First-principles data

With r2SCAN, we obtain for vacancy-mediated migration of K in Al1 Ir1 [#221] (on Al's site, paired with a vacancy of Al) a Bader charge of K (in the lowest state) of 0.52 e, a magnetic moment of K (in the lowest state) of 0 μB, a relaxation volume (in the lowest state) of 3.1 Å³, a shortest K-Ir distance (in the lowest state) of 2.73 Å and a shortest K-Al distance (in the lowest state) of 2.99 Å.
With r2SCAN, we obtain for an added K atom in a-Ni50Ta50 (relaxed from the largest voids, mean over sites) (remark: a learned potential made the glass) a Bader charge of K (at the easiest hop's saddle) of 0.45 e, a Bader volume of K (at the easiest hop's saddle) of 13.1 Å³, a magnetic moment of K (at the easiest hop's saddle) of 0 μB and a distance from K to its nearest atom (at the easiest hop's saddle) of 2.45 Å.
Calculations on an added K atom in a-Cu50Zr50 (relaxed from the largest voids, mean over sites) with r2SCAN (remark: a learned potential made the glass) yield a Bader charge of K (at rest) of 0.50 e, a Bader volume of K (at rest) of 15.5 Å³, a magnetic moment of K (at rest) of 0 μB and a distance from K to its nearest atom (at rest) of 2.81 Å.
Calculations on an extra K atom in amorphous Sc2O3 (charge +1, mean over cells) with r2SCAN (remark: a learned potential made the glass) yield a Bader charge of K (at the transition state of migration) of 0.74 e, a net spin moment (at the transition state of migration) of 0.0 μB, a distance from K to its nearest atom (at the transition state of migration) of 2.25 Å and a strain energy of the glass (at the transition state of migration) of 2.63 eV.
With r2SCAN, we obtain for vacancy-mediated migration of K in B2 Zr1 [#191] (on Zr's site, paired with a vacancy of Zr) a Bader charge of K (at the transition state) of 0.47 e, a magnetic moment of K (at the transition state) of 0 μB, a relaxation volume (at the transition state) of 7.7 Å³, a shortest K-Zr distance (at the transition state) of 2.45 Å and a shortest K-B distance (at the transition state) of 2.58 Å.